{"formula": "Mo_4 on bare β-Mo₂N-type tetragonal W₂N(001)", "case": "lowest heaped or upright form", "xc": "PBEsol", "remark": "the surface is metastable, as it has a lower form", "shortest Mo-Mo distance within the cluster [Å]": 2.34, "shortest distance to a surface N atom [Å]": 2.09, "net Bader charge on the cluster [e]": 0.40, "net Hirshfeld spin moment on the cluster [μB]": 0.0, "adhesion energy against the free cluster frozen in this shape (positive if bound) [eV]": 11.79}
{"formula": "unmodified Cu₂O (111) surface", "case": "ordered monolayer of the thiol C6HF5S (R-SH → RS* + H*, R = pentafluorophenyl, H* on a surface anion), 2.15 molecules per nm², 2 per cell", "xc": "rev-vdW-DF2", "remark": "this kind of calculation missed its lab check; such tilts were far too large; a non-stoichiometric surface may be more stable; includes a rearrangement of the surface", "mean tilt of the tails from the surface normal [degrees]": 52}
{"formula": "zero-bias MIM junction of FE Hf₀.₅Zr₀.₅O₂(001) (Pca2_1) with Mo(110) on both sides", "case": "8 cation planes thick, ordered alloy, bcc Mo strained to fit the film, abrupt single-domain model, polarization counted from cubic fluorite, polarized from bottom to top, with one O vacancy between cation planes 5 and 6 from the bottom, on a site that is threefold in the bulk, one per 79 Å², neutral cell", "xc": "r2SCAN+rVV10", "remark": "not checked against measurements; the defect is spread over several sites", "distance from the emptied site to the nearest Zr (after relaxation) [Å]": 2.13, "distance from the emptied site to the nearest O (after relaxation) [Å]": 1.54, "distance from the emptied site to the nearest Hf (after relaxation) [Å]": 2.19}
{"formula": "the gas-phase reaction TiH4 → TiH3 + H", "xc": "PBE0-D3(BJ)", "Ti-H distance to the leaving ligand in the reactant [Å]": 1.694, "total Wiberg-Mayer bond order to the leaving ligand": 0.91, "relaxed force constant of the bond that breaks [N/m]": 179, "Bader charge on the leaving ligand in the reactant [e]": -0.48, "electronic dissociation energy to unrelaxed fragments [kJ/mol]": 240}
{"formula": "cyclo[CCCCHCHCH](ads) on Mo(321)", "xc": "RPBE//rev-vdW-DF2", "remark": "the same calculation in rev-vdW-DF2 missed its lab check", "formation energy (against CH4(g) and H2(g)) [eV]": 7.46}
{"formula": "zinc blende indium(III) phosphide", "case": "complex of a N atom occupying a P lattice site and an In vacancy defect, in its lowest form at each charge", "xc": "r²SCAN", "relaxation volume (charge -2, Fermi level at the valence band top) [Å³]": -30.4, "relaxation volume (charge -2, Fermi level at the conduction band bottom) [Å³]": -57.8, "slope of the formation energy with tensile biaxial strain in the (001) plane (charge -2, Fermi level at the valence band top, minimum over orientations) [meV/%]": 100, "slope of the formation energy with tensile biaxial strain in the (001) plane (charge -2, Fermi level at the valence band top, maximum over orientations) [meV/%]": 126, "slope of the formation energy with tensile strain under uniaxial stress along [110] (charge -2, Fermi level at the valence band top, minimum over orientations) [meV/%]": 30, "slope of the formation energy with tensile strain under uniaxial stress along [110] (charge -2, Fermi level at the valence band top, maximum over orientations) [meV/%]": 96}
{"formula": "IrAl", "sg": "Pm-3m", "case": "free-standing 1.33 nm diameter [111] nanowire, 54 atoms per repeat, as Al27Ir27, 300 K, current along the wire", "xc": "RPBE on rescaled r2SCAN geometries", "remark": "not checked against measurements; functionals differ widely on its moments; its moments gain little, and may vanish with more k-points; the k-mesh may miscount a channel", "ballistic conductance (Fermi level shifted by -0.2 eV) [G₀]": 7.18, "ballistic conductance (Fermi level shifted by -0.1 eV) [G₀]": 6.61, "ballistic conductance (Fermi level shifted by +0.1 eV) [G₀]": 5.45, "ballistic conductance (Fermi level shifted by +0.2 eV) [G₀]": 4.54}
{"formula": "subsurface interstitial H under the stepped Ir(211) surface", "case": "the most weakly bound atom of an adsorbed layer of 9.6 H atoms/nm² (7 per cell), with the others left on the surface, most stable site 2.15 to 4.3 Å deep", "xc": "rev-vdW-DF2", "height of H above the clean surface's top atoms [Å]": -3.70, "distance from H to the nearest Ir [Å]": 1.86, "distance from H to the nearest other H of the layer [Å]": 5.06, "Bader charge of H [e]": 0.00}